Computed values

crystal, symmetry, case, functional, remark, result
amorphous W48N12O40, -, melt-quenched, DFT (PBEsol), a learned potential made the glass, N-to-closest-N separation (typ.) 2.85 angstrom; characteristic distance from N to its nearest O neighbour 2.62 angstrom; characteristic distance from N to its nearest W neighbour 1.95 angstrom; O-to-closest-O separation (typ.) 2.54 angstrom; characteristic distance from O to its nearest W neighbour 1.94 angstrom; W-to-closest-W separation (typ.) 2.60 angstrom
Nb, Im-3m, "randomly placed interstitial N atoms, 6.0 per 100 lattice sites", DFT (PBEsol), -, typical dNN(N–N) 4.05 angstrom; typical distance d(N–Nb) to the closest Nb atom 2.02 angstrom; typical dNN(Nb–Nb) 2.77 angstrom